When B₄Ca₃N₃Ni₄ (space group I4/mmm) is calculated with DFT-r2SCAN, the formation energy is -0.88 eV per atom.

We ran DFT-r2SCAN on ZnTa2N4 (space group Pmn21) and found that its formation energy is -0.94 eV per atom.